Computed values

Q: What does transition-state theory on optB88-vdW//r2SCAN+rVV10 (no better than guessing on published processes) give for the initial uptake of MoO2Cl2 after the inhibitor acetylacetone (enol) (100 Pa; a full layer wherever it stays) on bare tungsten(110) versus amorphous HfO₂, OH coverage 6.7 nm⁻² (10 Pa precursor partial pressure) (remark: r2SCAN+rVV10 missed its lab check on sticking probabilities; first steps on ideal surfaces, not a film's selectivity; one patch of a glass that a learned potential made; this approach missed its lab check on selectivity; uptake on HfO2 is rough; uptake on W(110) is rough)?
A: The log10 of the uptake rate on W(110) over that on HfO2 (250 °C) is 3.1.